rhombohedral Pt1 Te1 [R3m, rhombohedral] by HSE -> calculated band gap 0.00 eV [measured: Pt1 Te1 (orthorhombic): band gap 0 eV (a metal, no gap)]
O [P42/mnm] by QSGW -> calculated band gap 10.12 eV
Ni3InSn2 [P6/mmm], +3% biaxial strain in the (0001) plane, other dimensions held by WC -> calculated band gap 0.00 eV
tetragonal Al2 B3 N5 [I-4m2, tetragonal], external pressure of 2 GPa by HSE -> calculated band gap 3.72 eV